Simulation summary

crystal	case	functional	remark	min E_seg vs. substitutional solute in bulk CoSi (E_seg < 0: segregation favored) [eV]
S-for-Co substitution at the B20 CoSi(001)‖bcc-Ta(110) coincidence interface	1.15 nm² of interface per solute atom, supercell with 6:15 surface cells, rotation angle 1°, in-plane strains in Ta of 2.7% and -3.2%	r2SCAN meta-GGA	not checked against measurements; an idealized interface, with no sites tried inside the Ta; r2SCAN probably overstates its magnetism; a lower, rearranged form isn't counted; the host has moments that may be an artifact; the interface was relaxed in a higher electronic state; the solute relaxes over 1 Å off that site	-4.45